formula  symmetry  theory  mean Bader charge (Ti) [e]  mean Bader charge (V) [e]  mean Bader charge (Ir) [e]
Ti3V3Ir2  Pmm2  r²SCAN  1.12  0.65  -2.65